| formula | functional | biaxial misfit strain (positive if stretched) (against fcc (110) at the same volume per atom) [%] |
|---|---|---|
| pseudomorphic Mo/Al(110) | r2SCAN+rVV10 | 0.7 |